{"compound": "monoclinic Sc3GdO6", "space_group": "P21/c, No. 14", "method": "DFT-r2SCAN", "remark": "the magnetic order is undecided", "largest local moment [μB]": 6.86}
{"compound": "NaFe3Pt2O9", "space_group": "P63/mcm", "method": "r2SCAN+U", "largest local moment [μB]": 3.79, "μ_0M_s [T]": 0.35, "E(lowest non-FM order) − E(FM) [meV per magnetic atom]": -227}
{"compound": "monoclinic BiAu7Cr", "space_group": "P2/m, No. 10", "method": "DFT-r2SCAN", "largest local moment [μB]": 3.82, "μ_0M_s [T]": 0.00, "magnitude of the spin polarisation of the Fermi-level density of states [%]": 1, "E(lowest non-FM order) − E(FM) [meV per magnetic atom]": -46}
{"compound": "monoclinic Ta2FeTe6", "space_group": "C2/m, No. 12", "method": "r2SCAN+rVV10", "largest local moment [μB]": 2.46, "μ_0M_s [T]": 0.09, "magnitude of the spin polarisation of the Fermi-level density of states [%]": 7, "E(lowest non-FM order) − E(FM) [meV per magnetic atom]": 4}